When the reaction Ir(C2H4)2(Cp)* → Ir(C2H4)(Cp)* + C2H4* on Al/Ir-terminated IrAl(110) is calculated with RPBE//rev-vdW-DF2 (remark: only an estimate, as no saddle converged), the energy of the transition state relative to the gas-phase reactant is 2.48 eV. When one triplet O2 molecule in Si27C18O45H54 supercell representing low-k OSG (SiCOH) with 2 terminal methyls per 3 Si (lowest-energy site in one cell, centered 3.13 Å from the nearest atom of the pristine glass, shortest contact O–H 2.70 Å) is calculated with r²SCAN+rVV10 (remark: not checked against measurements; the glass is a bond-switching model; the search can miss sites where the gas takes an electron or reacts), the solution energy (from the free gas, negative if bound) is -0.29 eV and the zero-point correction to the solution energy is 0.02 eV.